Simulation summary

Compound  Symmetry  System  Theory  Remark  Magnetic moment per atom [μB per atom]  experiment
Cr3Te4  -  sheet  RPBE  -  1.4  -
skutterudite LaFe4As12  -  -  optB86b-vdW  -  0.0  saturation moment per atom = 0.0071 μB (filled skutterudite, polycrystal)
Zr3Mo2CrN6  P3m1, trigonal  -  HSE06  not the ground state  0.2  -
Cr2Si  P-3m1  -2.4% biaxial strain in the (11-20) plane, other dimensions held  PBE  doubtful  0.5  -
FeTaP2I2  P-6m2, hexagonal  (0001) in-plane biaxial strain of -0.8%  vdW-DF-cx  -  0.2  -
La2CoSiO6  P4/mmm, tetragonal  -  vdW-DF  doubtful  0.1  -
NiWO4  P2/c  +1% uniaxial strain along [100]  r²SCAN+rVV10  not the ground state  0.3  -
Pb2RuNbO6  P4/mbm, tetragonal  -  PBE  -  0.1  -
Ag2CoAl  P3m1, trigonal  pressurized to 2.5 GPa  rev-vdW-DF2  -  0.2  -
Mo3ReS5Se3  P3m1  +1.6% biaxial strain in the (0001) plane  PBE  -  0.0  -
SrCaVO4  I4mm, tetragonal  -  r²SCAN+rVV10  -  0.1  -
FeSe  P63/mmc  -1.5% uniaxial strain along [1-100]  PBEsol  -  0.9  -
4H-SrMnO3  P63/mmc  -3% biaxial strain in the (0001) plane  PBE  not the ground state  0.6  -
Fe4B6O15  R3, rhombohedral  -  PBE+U  -  0.4  -
V3Mn3Sn2  Pm, monoclinic  +2% axial strain along [010] at fixed cross-section  PBEsol  doubtful  0.5  -
Ca3Cu2FeO6  P4/mmm, tetragonal  (001) in-plane biaxial strain of +1.5%  PBEsol  -  0.3  -
Fe2CoMn  R3m  -1.5% biaxial strain in the (0001) plane, other dimensions held  PBEsol  doubtful  0.8  -
Ni3Fe  R-3m, rhombohedral  -  PBEsol  -  1.1  Fe0.25Ni0.75 (Pm-3m): saturation moment per atom = 1.22 μB (single crystal, 300 K, atomically ordered, volume magnetization)
MnC2O6  P21/c  +2.4% biaxial strain in the (001) plane  LDA  -  0.3  -
ordered FeHf0.5Ti0.5O3  R3, rhombohedral  -  r2SCAN  -  0.3  -
FePtNi6  P4/mmm, tetragonal  (001) biaxial strain, ε_∥ = -4.5%, ε_⊥ = 0  WC  -  0.8  -
Mn6GaSn  P-6m2, hexagonal  +0.8% axial strain in the [0001] direction  PBEsol  -  1.1  -
BaMnSb2  I-4m2, tetragonal  pressurized to 8 GPa  r2SCAN  -  0.0  -
WVS4  P-6m2, hexagonal  (0001) in-plane biaxial strain of -2%  PBE+D3(BJ)  -  0.1  -
ordered VW0.5Mo0.5S4  P-6m2, hexagonal  -  r²SCAN+rVV10  -  0.2  -
BaYAgCuO5  P4mm, tetragonal  (001) biaxial strain, ε_∥ = +1%, ε_⊥ = 0  SCAN  -  0.1  -
monoclinic Li2MnO3  -  -  vdW-DF  -  0.0  -
MnFeNi2  Pmmm, orthorhombic  (001) in-plane biaxial strain of +1.6%  PBEsol  not the ground state  1.3  -
Ir4CoCu4Al7  Cmm2, orthorhombic  (100) in-plane biaxial strain of -2.25%  LDA  -  0.1  -
VFeP2S6  C2, monoclinic  (001) in-plane biaxial strain of -1%  r²SCAN+rVV10  -  0.1  -
tetragonal CuMnAs  -  (001) biaxial strain, ε_∥ = +3%, ε_⊥ = 0  PBE  -  0.0  -
Li2VSe2  P-4m2, tetragonal  AFM, alternating (110) planes  HSE06  -  0.0  -